Calculated properties

[r2SCAN with HSE06 band edges] LuNbO4 (lutetium niobate) in P2/c, monoclinic, substitutional Ti impurity at the Nb site: number of unpaired electrons (q = +1) = 0.00, number of unpaired electrons (q = 0) = 1, number of unpaired electrons (q = -1) = 0.00